Calculated properties

LaLu2TaO7 [Cmcm], +0.75% biaxial strain in the (001) plane by GGA-PBEsol -> onset of strong absorption (10 per μm) 4.191 eV, reflectance at 589 nm 15.88 %, refractive index at 589 nm 2.325, extinction coefficient at 589 nm 0.000, refractive index at 193 nm 2.226, extinction coefficient at 193 nm 1.004